Simulation summary

HSE06 run on interstitial H near the SiO2/4H-SiC interfaces on both polar faces, 2.0 Å into the amorphous SiO2 from interface 2, the C face, (000-1), of 4H-SiC against SiO2, bonded to 1 O at charge +1, bonded to 1 C at charge -1 (remark: one site in one model; a metastable level; the H stays a proton, with its electrons on the stack's own atoms; this method missed its lab check; includes rebonding) finished: optical transition level for charge 0 → +1 above E_V of 4H-SiC = 0.01 eV, E(q = +1, geometry of q = 0) − E(q = +1, relaxed geometry) = 1.45 eV, configuration-coordinate difference ΔQ between the +1 and 0 charge states = 5.6 amu^½ Å